{"formula": "GaMg₄B₄N", "sg": "P3̄m1", "case": "spin-orbit: if heavy", "xc": "r²SCAN", "ρph(300 K) along the best-conducting direction (r2SCAN, SOC-corrected where applicable) [μΩ-cm]": 28.71, "maximum-to-minimum directional resistivity ratio from r2SCAN with any spin-orbit coupling correction": 5.44, "electrical resistivity due to phonon scattering at 77 K in the Ziman approximation, using r2SCAN with any correction for spin-orbit interaction [μΩ-cm]": 7.25, "phonon-limited TCR at 300 K [% per K]": 0.388, "Drude relaxation time at 300 K (r2SCAN, with any spin-orbit correction) [fs]": 5.2, "Drude plasma frequency from r2SCAN, SOC-corrected where applicable [eV]": 4.86}
{"formula": "SnRb₄CsP₃", "sg": "C2/m", "xc": "r²SCAN+rVV10", "magnetic moment [μB per atom]": 0.0}
{"formula": "Bi₈SnSe", "sg": "Imm2", "xc": "r²SCAN+rVV10", "photon-energy span of the hyperbolic band [eV]": 0.07, "chroma √(a*² + b*²)": 1, "CIELAB lightness": 91, "red–green coordinate a*": -1, "yellowness (b*)": 0.0, "smallest principal value of ħω_p [eV]": 0.90}
{"formula": "AlCo₂Ge₂", "sg": "P4/nmm", "xc": "r²SCAN+rVV10", "modulus of elasticity in shear [GPa]": 64, "Young's modulus [GPa]": 168}
{"formula": "Fe₃MnV₆", "sg": "R3̄m", "xc": "r²SCAN", "enthalpy of formation [eV atom⁻¹]": -0.1}
{"formula": "PdTe₂Cl₆", "sg": "P1̄", "xc": "r²SCAN+rVV10", "magnetic moment [μB per atom]": 0.0}
{"formula": "VLiK₂O₄", "sg": "C2/m", "xc": "r²SCAN", "theoretical band gap Eg [eV]": 4.4}
{"formula": "SnGa₂ZnP₄", "sg": "I4̄2m", "xc": "r²SCAN", "theoretical minimum direct energy gap [eV]": 1.70}
{"formula": "Cu₃₂OTe₂₄", "sg": "Cm", "xc": "r²SCAN", "enthalpy of formation [eV atom⁻¹]": -0.1}
{"formula": "IrScBa₂O₆", "sg": "Fm3̄m", "xc": "r²SCAN", "D_calc [g/cc]": 7.47, "decomposition energy (negative if stable) [meV atom⁻¹]": -76, "cohesive energy Ec [eV atom⁻¹]": 5.87, "electronic DOS g(EF) [per eV per atom]": 0.28}
{"formula": "(001)-oriented SnCu₂PbCaTe₄ surface", "sg": "F222", "xc": "r²SCAN+rVV10", "surface energy γ [J/m²]": 0.4}
{"formula": "(211)-oriented CrNdB₄ surface", "sg": "Pbam", "xc": "r²SCAN", "workfunction [eV]": 3.7}
{"formula": "Be₄CuLi", "sg": "F4̄3m", "case": "spin-orbit: if heavy", "xc": "r²SCAN", "ρph(300 K) along the best-conducting direction (r2SCAN, SOC-corrected where applicable) [μΩ-cm]": 13.98, "maximum-to-minimum directional resistivity ratio from r2SCAN with any spin-orbit coupling correction": 1.00, "electrical resistivity due to phonon scattering at 77 K in the Ziman approximation, using r2SCAN with any correction for spin-orbit interaction [μΩ-cm]": 0.74, "phonon-limited TCR at 300 K [% per K]": 0.501, "Drude relaxation time at 300 K (r2SCAN, with any spin-orbit correction) [fs]": 23.4, "Drude plasma frequency from r2SCAN, SOC-corrected where applicable [eV]": 3.87}
{"formula": "Rb₆SiH₃I₅", "sg": "P3m1", "xc": "r²SCAN+rVV10", "theoretical band gap Eg [eV]": 3.3}
{"formula": "Hf3ZrB6", "sg": "Amm2", "xc": "r²SCAN", "atomic volume [Å³/atom]": 11}
{"formula": "Sb₂TeSe₂", "sg": "Pnma", "case": "temperature: 600, carriers: electrons, doping: 19", "xc": "r²SCAN", "AMSET n-type PF_best/PF_worst at 600 K and the optimal doping for the best axis": 4.2, "zT_max (n-type, 600 K, assumed κ_lat)": 0.55, "electron DP constant [eV]": 2.3, "clamped-ion permittivity ε∞ used for AMSET transport calculations": 16.0}